First-principles data

Crystal & Symmetry & Case & Theory & Remark & Result \\
\hline
monoclinic ordered In2S1.5Se1.5 & Pm, monoclinic & - & r2SCAN+D3(BJ)-ATM+SOC & - & electron band mass 0.17 m_0 \\
Co5Pt2Pd & R3m & Ni substituting for Pt (site 1 of 2), 25% Ni & LDA & - & density of electronic states g(E) within roughly 0.4 eV on either side of the Fermi level 1.154 states/eV per atom; spin polarization near E_F -59.88 %; total spin magnetic moment of the cell 19.41 Bohr magnetons; maximum site-projected spin moment 1.853 Bohr magnetons \\
ZrNi2Si2 & I4/mmm & - & HSE06 & - & density of electronic states g(E) within roughly 0.4 eV on either side of the Fermi level 0.393 states/eV per atom \\
cubic Cl6 Hg1 Mn1 Rb2 & Fm-3m, cubic & (100)-oriented surface, 14.4 Å film & r²SCAN & not the ground state & γ_surf 0.25 J m-2 \\